First-principles data

NbCrNi2Sn2 in P63/mmc
functional: DFT-r2SCAN
bulk modulus: 142 GPa

Zr3ZnN in Cmcm
functional: DFT-r2SCAN
bulk modulus: 141 GPa